We ran r2SCAN meta-GGA on trigonal Bi4Co4Hf3Sc2CaTe2 in P3m1 and found that its mass per unit volume is 9.44 g/cc, its formation energy ΔEcp relative to the most competing phases is 54 meV/atom and its cohesive energy per atom is 4.52 eV/atom.
When cubic InNbRu2 in Fm-3m is calculated with r²SCAN+rVV10, the mass per unit volume is 10.77 g/cc, the formation energy ΔEcp relative to the most competing phases is -109 meV/atom and the cohesive energy per atom is 6.08 eV/atom.
We ran r2SCAN meta-GGA on monoclinic Ni9Li2Si3O16 in Cm and found that its mass per unit volume is 5.41 g/cc, its formation energy ΔEcp relative to the most competing phases is 33 meV/atom and its cohesive energy per atom is 5.30 eV/atom.
When tetragonal Re4VTa5 in P4/mmm is calculated with r2SCAN meta-GGA, the mass per unit volume is 17.59 g/cc, the formation energy ΔEcp relative to the most competing phases is 39 meV/atom, the cohesive energy per atom is 7.79 eV/atom and the density of states at the Fermi level is 0.26 per eV per atom.
When trigonal Nb3Ta10TiC7 in P3m1 is calculated with r2SCAN meta-GGA, the mass per unit volume is 12.76 g/cc, the formation energy ΔEcp relative to the most competing phases is 24 meV/atom, the cohesive energy per atom is 8.13 eV/atom and the density of states at the Fermi level is 0.27 per eV per atom.
When cubic Al3FeCu12S16 in I-43m is calculated with r2SCAN meta-GGA, the mass per unit volume is 4.12 g/cc, the formation energy ΔEcp relative to the most competing phases is 8 meV/atom, the cohesive energy per atom is 4.00 eV/atom and the density of states at the Fermi level is 0.55 per eV per atom.
We ran DFT (PBEsol) on hexagonal Hg2Yb in P6/mmm and found that its mass per unit volume is 13.58 g/cc and its density of states at the Fermi level is 0.75 per eV per atom.
When orthorhombic Hf12MgLi3N16 in Immm is calculated with r2SCAN meta-GGA, the mass per unit volume is 11.20 g/cc, the formation energy ΔEcp relative to the most competing phases is 6 meV/atom, the cohesive energy per atom is 6.80 eV/atom and the density of states at the Fermi level is 0.16 per eV per atom.
When orthorhombic Ru5FeB12 in Pmm2 is calculated with r2SCAN meta-GGA, the mass per unit volume is 7.26 g/cc, the formation energy ΔEcp relative to the most competing phases is 23 meV/atom, the cohesive energy per atom is 6.40 eV/atom and the density of states at the Fermi level is 0.21 per eV per atom.
We ran r2SCAN meta-GGA on Ni2CdIn in Fm-3m and found that its mass per unit volume is 9.63 g/cc, its formation energy ΔEcp relative to the most competing phases is 83 meV/atom, its cohesive energy per atom is 3.22 eV/atom and its density of states at the Fermi level is 0.53 per eV per atom.
When MnNi2Pt in P4/mmm is calculated with r2SCAN meta-GGA, the mass per unit volume is 12.15 g/cc, the formation energy ΔEcp relative to the most competing phases is 22 meV/atom, the cohesive energy per atom is 4.91 eV/atom and the density of states at the Fermi level is 0.47 per eV per atom.
When trigonal La4BaSi3O13 in P-3 is calculated with r2SCAN meta-GGA, the mass per unit volume is 5.38 g/cc, the formation energy ΔEcp relative to the most competing phases is -25 meV/atom and the cohesive energy per atom is 6.82 eV/atom.